| crystal | case | functional | remark | ground-state QTAIM charge of Ta [e] | Bader atomic charge q(Ta) in the core-hole final state, hole charge counted [e] |
|---|---|---|---|---|---|
| bare Ta(110) | surface Ta atom (bonded to 2 H and 10 Ta, and to Si of the adsorbate; 0.1 Å above the adsorbate-free surface's top heavy atom) beside the adsorbed product of the step SiH3* → SiH2* + H* (earlier: SiH4 dissociates at its bond to H), coverage 0.81 per nm² | r²SCAN on r²SCAN+rVV10 geometries | the product may have lower forms | 0.40 | -0.31 |